First-principles data

DFT-PBEsol gives β-silyl rubidium a volume of 17 Å³ per atom. DFT-HSE06 predicts that the (100) face of tetragonal SrYSe2F [P4/nmm] (8.1 Å slab) has a mean distance to the nearest neighbour of 2.563 Å, a distance between the film's outermost nuclei of 6.675 Å and a shortest distance between two atoms of 2.334 Å. DFT-HSE06 predicts that the (100) face of monoclinic VAu [P21/m] (10.9 Å slab) has a density of states within about 0.2 eV of the Fermi level of 0.437 states/eV per atom. DFT (LDA) predicts that a (11-20) film of YIr2O6 (roughly 10 angstroms thick, using the ordered phase's crystallographic axes) (remark: not the ground state) has a work function of 5.8 eV.